Simulation summary

At the r2SCAN+rVV10 level, one Kr atom in vitreous La₂Si₂O₇ (site of lowest insertion energy in one supercell, nearest atom of the unperturbed glass 2.25 Å from its center, tightest contact Kr–O 2.88 Å, thermal motion neglected) (remark: a learned potential made the glass; bonds of the glass change) shows a Bader charge on Kr of 0.01 e, a maximum displacement d_max of any glass atom of 1.34 Å, a strain energy stored in the glass of 0.49 eV and a strain energy not recovered on removing the gas of 0.28 eV.